Task: estimate the DFT-r2SCAN result for K2PO3F in Pnma (+1.2% uniaxial strain along [100]) (remark: doubtful).
Answer: directionally averaged hole effective mass (harmonic mean) 3.460 m_e

Q: What does DFT-PBEsol give for monoclinic Ge<sub>3</sub>Si<sub>3</sub>N<sub>8</sub> in Pm (uniaxial [001] strain of -3%, laterally clamped)?
A: The directionally averaged hole effective mass (harmonic mean) is 1.281 m_e and the σ<sub>uniaxial</sub> (tensile > 0) is -10.04 GPa.

Q: What does DFT-PBEsol give for orthorhombic MnRb<sub>2</sub>Te<sub>2</sub> in Ibam (applied [001]–[100] shear of +3%)?
A: The directionally averaged hole effective mass (harmonic mean) is 0.739 m_e, the largest local spin magnetic moment μ<sub>spin</sub> is 4.068 μ_B, the ΔE vs. the undeformed cell is 0.930 meV per atom and the shear stress σ<sub>s</sub> is 0.261 GPa.

Q: What does DFT-PBE give for trigonal Hf<sub>3</sub>Sr<sub>2</sub>BaO<sub>9</sub> in P-3m1?
A: The directionally averaged hole effective mass (harmonic mean) is 1.195 m_e.